DFT results

1. amorphous Ta₂O₅ with an OH density of 4.7 per nm², holding the product of O-H* + MoOF₄ → O-MoOF₃* + HF, reaction MoOF3* + H2 → MoHF3(OH)*, supercell area 1.27 nm², p_gas = 10 Pa: transition-state theory on optB88-vdW//r2SCAN+rVV10 (remark: not checked against measurements; one patch of a glass that a learned potential made; the precursor's own reaction is doubtful; the slab has a lower form; with estimated vibrations) decadic logarithm of the rate coefficient in s⁻¹ for reaction out of the adsorbed state at 250 °C -11.2
2. amorphous HfO2 with 6.7 OH per nm², reaction HfCl4 → HfCl3* + Cl* at a full inhibitor layer of methanethiol (bound by MeSH + OH* → CH3S* + H2O; 3.3 per nm²), 1.19 nm² cell, gas at 10 Pa: transition-state theory on optB88-vdW//r2SCAN+rVV10 (remark: not checked against measurements; from a constrained structure, not a true saddle; one patch of a glass that a learned potential made; the constraint may raise the top; with estimated vibrations) decadic logarithm of the rate coefficient in s⁻¹ for reaction out of the adsorbed state at 250 °C 2.9
3. bare molybdenum(110), reaction MoF6 → MoF5* + F* at a full inhibitor layer of aniline (bound by aniline → C6H6N* + ½ H2; 2.6 per nm²), supercell area 1.54 nm², p_gas = 10 Pa: transition-state theory on optB88-vdW//r2SCAN+rVV10 (remark: not checked against measurements; each molecule is taken to wait as the bound ion; the adsorbed precursor is ionized, so this holds only at about one per cell; the inhibitors move aside, over an unknown barrier; with estimated vibrations) decadic logarithm of the rate coefficient in s⁻¹ for reaction out of the adsorbed state at 400 °C 1.5
4. bare copper(111), reaction HfCp(NMe2)3 → Hf(C5H5)(NMe2)2* + NMe2* (HfCp(NMe2)3 = (cyclopentadienyl)tris(dimethylamido)hafnium) at a full inhibitor layer of isopropanol (bound by iPrOH → C3H7O* + ½ H2; 3.4 per nm²), less one molecule per cell,, supercell area 1.48 nm², p_gas = 10 Pa: transition-state theory on optB88-vdW//r2SCAN+rVV10 (remark: not checked against measurements; a lower path may exist; the inhibitors move aside, over an unknown barrier; with estimated vibrations) decadic logarithm of the rate coefficient in s⁻¹ for reaction out of the adsorbed state at 250 °C -14.2
5. amorphous Si₂N₂O slab bearing NH₂ (1.7 nm⁻²), OH (3.4 nm⁻²) and NH (3.4 nm⁻²), reaction N-H* + RuCp2 → N-Ru(C5H5)* + CpH (RuCp2 = bis(cyclopentadienyl)ruthenium), supercell area 1.18 nm², p_gas = 10 Pa: transition-state theory on ωB97M-V//r2SCAN+rVV10 (remark: r2SCAN+rVV10 missed its lab check on sticking probabilities; its edge-sharing tetrahedra may be unusually reactive; one patch of a glass that a learned potential made; the slab has a lower form; with estimated vibrations) decadic logarithm of the rate coefficient in s⁻¹ for reaction out of the adsorbed state at 250 °C -13.3
6. bare tungsten(110), reaction MoO2(acac)2 → C10H13MoO6* + H* (by C-H scission; MoO2(acac)2 = bis(acetylacetonato)dioxomolybdenum) at a full inhibitor layer of acetylacetone (enol) (bound by Hacac → C5H7O2* + ½ H2; 2.7 per nm²), supercell area 1.48 nm², p_gas = 10 Pa: transition-state theory on optB88-vdW//r2SCAN+rVV10 (remark: not checked against measurements; with estimated vibrations) decadic logarithm of the rate coefficient in s⁻¹ for reaction out of the adsorbed state at 250 °C -3.9
7. TiN(111) surface with a full O monolayer at bulk-continuation N sites, one in three O present as O-H, reaction O-H* + Ru(PhEt)(Et-chd) → O-Ru(Et-chd)(PhEt·H)* (Ru(PhEt)(Et-chd) = (1-ethyl-1,4-cyclohexadiene)(ethylbenzene)ruthenium), supercell area 0.93 nm², p_gas = 10 Pa: transition-state theory on rev-vdW-DF2//r2SCAN+rVV10 (remark: this method missed its lab check on sticking probabilities; a higher saddle may lie on the way; a structure isn't fully relaxed; crowded by its periodic images; with estimated vibrations) decadic logarithm of the rate coefficient in s⁻¹ for reaction out of the adsorbed state at 250 °C -3.6
8. 4H-SiC(0001) slab with every top-layer silicon atom terminated by one hydrogen atom, reaction Si-H* + Ru(dmbd)(CO)3 → Si-Ru(CO)3(dmbd·H)* (Ru(dmbd)(CO)3 = tricarbonyl(2,3-dimethylbutadiene)ruthenium), supercell area 0.98 nm², p_gas = 10 Pa: transition-state theory on ωB97M-V//r2SCAN+rVV10 (remark: r2SCAN+rVV10 missed its lab check on sticking probabilities; on the hexagonally stacked one of this polytype's two terraces; with estimated vibrations) decadic logarithm of the rate coefficient in s⁻¹ for reaction out of the adsorbed state at 250 °C -7.9
9. amorphous WO₃ surface bearing 4.1 OH groups per square nanometer, a model of the native oxide on W metal, reaction O-H* + Ru(EtCp)(NC4H4) → O-Ru(NC4H4)* + EtCpH (Ru(EtCp)(NC4H4) = (ethylcyclopentadienyl)(pyrrolyl)ruthenium), supercell area 1.46 nm², p_gas = 10 Pa: transition-state theory on optB88-vdW//r2SCAN+rVV10 (remark: r2SCAN+rVV10 missed its lab check on sticking probabilities; a lower path may exist; one patch of a glass that a learned potential made) decadic logarithm of the rate coefficient in s⁻¹ for reaction out of the adsorbed state at 250 °C -0.3
10. disordered RuO₂ adlayer on Ru(0001) with surface OH coverage of 3.8 per nm² (model of native RuOx on Ru), reaction Ru(chd)(CO)3 → Ru(chd)(CO)2* + CO* (Ru(chd)(CO)3 = tricarbonyl(1,3-cyclohexadiene)ruthenium), supercell area 1.57 nm², p_gas = 10 Pa: transition-state theory on optB88-vdW//r2SCAN+rVV10 (remark: r2SCAN+rVV10 missed its lab check on sticking probabilities; a lower, reacted state exists; its electronic state is in doubt; one patch of a glass that a learned potential made; with estimated vibrations) decadic logarithm of the rate coefficient in s⁻¹ for reaction out of the adsorbed state at 250 °C 3.1
11. a-Si₃N₄ with an areal density of 4.3 per nm² for NH₂ and 4.3 per nm² for NH, reaction N-H* + CCTBA → N-Co2(CO)6(C6H10·H)* (with further changes of bonds; CCTBA = dicobalt hexacarbonyl tert-butylacetylene), supercell area 1.16 nm², p_gas = 10 Pa: transition-state theory on HSE06-D3(BJ)//r2SCAN+rVV10 (remark: r2SCAN+rVV10 missed its lab check on sticking probabilities; a higher saddle may lie on the way; a lower path may exist; a lower, reacted state exists; its edge-sharing tetrahedra may be unusually reactive; one patch of a glass that a learned potential made; the slab has a lower form; with estimated vibrations) decadic logarithm of the rate coefficient in s⁻¹ for reaction out of the adsorbed state at 250 °C -6.2
12. Cu2O(100) with 5.6 bridging OH per nm² (a model of copper's native oxide), carrying the product of Ru(cymene)(chd) → C16H21Ru* + H* (by C-H scission, and then H2O leaves to the gas, taking the surface's OH with it), reaction Ru(cymene)(C6H7)* + H2 → RuH(C6H7)(cymene·H)*, supercell area 1.43 nm², p_gas = 10 Pa: transition-state theory on HSE06-D3(BJ)//r2SCAN+rVV10 (remark: not checked against measurements; a lower path may exist; the precursor's own reaction is doubtful; with estimated vibrations) decadic logarithm of the rate coefficient in s⁻¹ for reaction out of the adsorbed state at 250 °C -4.2
13. a-MoO₃ with 4.1 OH/nm² (Mo native oxide model), reaction [C4H12NSi]* + Ru(tmm)(CO)3 → [C4H12NSi]Ru(tmm)(CO)2* + CO (Ru(tmm)(CO)3 = tricarbonyl(trimethylenemethane)ruthenium) at a full inhibitor layer of bis(dimethylamino)dimethylsilane (bound by SiMe2(NMe2)2 + H* → SiC4H12N* + C2H7N; 2.0 per nm²), less one molecule per cell,, supercell area 1.46 nm², p_gas = 10 Pa: transition-state theory on HSE06-D3(BJ)//r2SCAN+rVV10 (remark: not checked against measurements; from a constrained structure, not a true saddle; its electronic state is in doubt; one patch of a glass that a learned potential made; with estimated vibrations) decadic logarithm of the rate coefficient in s⁻¹ for reaction out of the adsorbed state at 250 °C -4.1
14. Ru(0001) surface covered by a quarter monolayer of oxygen on hcp sites in a (2×2) pattern, reaction [C6H6N]* + MoCl5 → Cl* + [C6H6N]MoCl4* at a full inhibitor layer of aniline (bound by aniline → C6H6N* + ½ H2; 4.0 per nm²), supercell area 1.76 nm², p_gas = 10 Pa: transition-state theory on optB88-vdW//r2SCAN+rVV10 (remark: not checked against measurements; an unconfirmed saddle; each molecule is taken to wait as the bound ion; the adsorbed precursor is ionized, so this holds only at about one per cell; with estimated vibrations) decadic logarithm of the rate coefficient in s⁻¹ for reaction out of the adsorbed state at 400 °C -5.2
15. bare β-Mo2N(001), reaction SiMe3(NMe2) → SiMe3* + NMe2* (SiMe3(NMe2) = (dimethylamino)trimethylsilane), supercell area 1.44 nm², p_gas = 10 Pa: transition-state theory on optB88-vdW//r2SCAN+rVV10 (remark: r2SCAN+rVV10 missed its lab check on sticking probabilities; its electronic state is in doubt; r2SCAN+rVV10's magnetism here may be an artefact; the path was followed in a higher electronic state; the slab has a lower form; with estimated vibrations) decadic logarithm of the rate coefficient in s⁻¹ for reaction out of the adsorbed state at 250 °C 3.0
16. wurtzite CoO(0001) with 5.7 bridging OH per nm² (a model of cobalt's native oxide), carrying the product of MoOF4 → MoOF3* + F*, reaction MoOF3* + H2 → MoHF3(OH)*, supercell area 1.40 nm², p_gas = 10 Pa: transition-state theory on rev-vdW-DF2//r2SCAN+rVV10 (remark: not checked against measurements; the precursor's own reaction is doubtful; this method nearly closes the oxide's gap; with estimated vibrations) decadic logarithm of the rate coefficient in s⁻¹ for reaction out of the adsorbed state at 250 °C -3.0
17. amorphous SiO2 with 4.1 OH per nm², reaction O-[C3H9Si]* + Mn(iPr-amd)2 → O-Mn(iPr-amd)* + [C3H9Si]iPr-amd (Mn(iPr-amd)2 = bis(N,N'-diisopropylacetamidinato)manganese) at a full inhibitor layer of (dimethylamino)trimethylsilane (bound by SiMe3(NMe2) + H* → SiC3H9* + C2H7N; 2.8 per nm²), 1.45 nm² cell, gas at 10 Pa: transition-state theory on ωB97M-V//r2SCAN+rVV10 (remark: not checked against measurements; a higher saddle may lie on the way; an unconfirmed saddle; one patch of a glass that a learned potential made; the slab has a lower form; with estimated vibrations) decadic logarithm of the rate coefficient in s⁻¹ for reaction out of the adsorbed state at 250 °C -21.5
18. a-Al₂O₃ slab with 7.2 surface OH per nm², reaction O-[C4H12NSi]* + WF6 → O-WF5* + [C4H12NSi]F at a full inhibitor layer of bis(dimethylamino)dimethylsilane (bound by SiMe2(NMe2)2 + H* → SiC4H12N* + C2H7N; 1.8 per nm²), supercell area 1.11 nm², p_gas = 10 Pa: transition-state theory on optB88-vdW//r2SCAN+rVV10 (remark: not checked against measurements; an unconfirmed saddle; one patch of a glass that a learned potential made; the slab has a lower form; with estimated vibrations) decadic logarithm of the rate coefficient in s⁻¹ for reaction out of the adsorbed state at 400 °C 1.1
19. Si(100)-(2×1), with one H on each dimer atom, carrying the product of Ru(PhEt)(Et-chd) → Ru(PhEt)* + Et-chd, reaction RuH(PhEt)* + H2 → RuH2(PhEt·H)*, supercell area 1.18 nm², p_gas = 10 Pa: transition-state theory on rev-vdW-DF2//r2SCAN+rVV10 (remark: not checked against measurements; a lower path may exist; the precursor's own reaction is doubtful; with estimated vibrations) decadic logarithm of the rate coefficient in s⁻¹ for reaction out of the adsorbed state at 250 °C 0.5
20. bare Ge(100) in the p(2×2) buckled-dimer reconstruction, reaction Si2H6 → SiH3* + SiH3*, supercell area 1.28 nm², p_gas = 10 Pa: transition-state theory on rev-vdW-DF2//r2SCAN+rVV10 (remark: this method missed its lab check on sticking probabilities; a higher saddle may lie on the way; a lower path may exist; an unconfirmed saddle; with estimated vibrations) decadic logarithm of the rate coefficient in s⁻¹ for reaction out of the adsorbed state at 250 °C 3.8
21. bare platinum(111), reaction Ru(tmm)(CO)3 → C7H5O3Ru* + H* (by C-H scission; Ru(tmm)(CO)3 = tricarbonyl(trimethylenemethane)ruthenium) at a full inhibitor layer of butylphosphonic acid (bound by BuPO3H2 → PC4H10O3* + ½ H2; 4.8 per nm²), supercell area 1.67 nm², p_gas = 10 Pa: transition-state theory on rev-vdW-DF2//r2SCAN+rVV10 (remark: not checked against measurements; from a constrained structure, not a true saddle; with estimated vibrations) decadic logarithm of the rate coefficient in s⁻¹ for reaction out of the adsorbed state at 250 °C -43.9
22. hydroxylated monoclinic ZrO₂ (1̄11) surface with a bridging OH density of 4.5 nm⁻², reaction O-H* + Ru(cymene)(chd) → O-Ru(cymene)(chd·H)* (Ru(cymene)(chd) = (1,3-cyclohexadiene)(p-cymene)ruthenium), supercell area 1.33 nm², p_gas = 10 Pa: transition-state theory on rev-vdW-DF2//r2SCAN+rVV10 (remark: this method missed its lab check on sticking probabilities; a lower path may exist; the saddle may be that of another motion; with estimated vibrations) decadic logarithm of the rate coefficient in s⁻¹ for reaction out of the adsorbed state at 250 °C 3.5